Calculated properties

Within rSCAN, In2AlGaN4 [Pm] (remark: doubtful: it includes the strain energy of another functional's geometry) is found to have an energy of mixing from InGaN2 and InAlN2 in the Pmn21 structure of 1.187 meV/atom.